According to transition-state theory on optB88-vdW//r2SCAN+rVV10, tetrakis(tert-butoxo)hafnium adsorbed on a full inhibitor layer of butanal (bound by butanal → C4H8O*; 0.9 per nm²) on amorphous Si₃N₄, surface groups: 4.3 NH₂/nm² + 4.3 NH/nm² (supercell area 1.16 nm², p_gas = 10 Pa) (remark: not checked against measurements; crowded by its periodic images; one patch of a glass that a learned potential made; the slab has a lower form; with estimated vibrations) has a log10 θ_mol,eq (fractional, non-reactive) at 250 °C of -0.3.

At the transition-state theory on r2SCAN+rVV10 level, tetraisopropoxohafnium adsorbed on a full inhibitor layer of acetylacetone (enol) (bound by Hacac → C5H7O2* + ½ H2; 2.7 per nm²) on clean tungsten (110) surface (supercell area 1.48 nm², p_gas = 10 Pa) (remark: not checked against measurements; with estimated vibrations) shows a log10 θ_mol,eq (fractional, non-reactive) at 250 °C of -8.0.

According to transition-state theory on r2SCAN+rVV10, tricarbonyl(2,3-dimethylbutadiene)ruthenium adsorbed on a full inhibitor layer of bis(dimethylamino)dimethylsilane (bound by SiMe2(NMe2)2 + H* → SiC4H12N* + C2H7N; 2.1 per nm²), less one molecule per cell, on a-SiO₂ (4.1 OH/nm²) (supercell area 1.45 nm², p_gas = 10 Pa) (remark: not checked against measurements; one patch of a glass that a learned potential made; the reference layer relaxed to a lower form; the slab has a lower form; with estimated vibrations) has a log10 θ_mol,eq (fractional, non-reactive) at 250 °C of -9.2.

At the transition-state theory on r2SCAN+rVV10 level, bis(ethylcyclopentadienyl)ruthenium adsorbed on a full inhibitor layer of CF3COOH (bound by CF3COOH → C2O2F3* + ½ H2; 6.3 per nm²) on clean ruthenium (0001) surface (supercell area 1.57 nm², p_gas = 10 Pa) (remark: not checked against measurements; with estimated vibrations) shows a log10 θ_mol,eq (fractional, non-reactive) at 250 °C of -7.0.

According to transition-state theory on ωB97M-V//r2SCAN+rVV10, MoO2Cl2 adsorbed on a full inhibitor layer of butylphosphonic acid (bound by BuPO3H2 + OH* → PC4H10O3* + H2O; 5.4 per nm²) on a-Al₂O₃ (7.2 OH/nm²) (supercell area 1.11 nm², p_gas = 10 Pa) (remark: not checked against measurements; one patch of a glass that a learned potential made; the reference layer relaxed to a lower form; the slab has a lower form; with estimated vibrations) has a log10 θ_mol,eq (fractional, non-reactive) at 400 °C of -9.5.